The reaction [C2H3O2]* + WF6 → F* + [C2H3O2]WF5 at a full inhibitor layer of acetic acid (bound by AcOH + OH* → C2H3O2* + H2O; 3.4 per nm²) on a-SiO2 with an OH site density of 4.1 sites/nm² (1.45 nm² slab cell, gas phase at 10 Pa) was studied in transition-state theory on r²SCAN+rVV10 (remark: not checked against measurements; an unconfirmed saddle; one patch of a glass that a learned potential made; the slab has a lower form; with estimated vibrations), where its base-10 logarithm of the per-site net rate in s⁻¹ at 250 °C, assuming no competing reactions equals -9.2, its base-10 logarithm of the per-site net rate in s⁻¹ at 400 °C, assuming no competing reactions equals -7.4 and its base-10 logarithm of the per-site net rate in s⁻¹ at 550 °C, assuming no competing reactions equals -6.2.